Calculated properties

- the gas-phase reaction RuF4 → RuF3 + F: ωB97M(2)//PBE0-D3(BJ) (remark: not checked against measurements) reaction enthalpy at 298 K 336.3 kJ mol⁻¹
- baddeleyite-type hafnium oxide, pair made of Mg incorporated on the Hf sublattice and N incorporated on the O sublattice, defect charge 0, O site with CN = 3, C1 point symmetry: r2SCAN d(N–O) at the defect 1.386 angstrom, total magnetic moment (spin contribution) 1 Bohr magnetons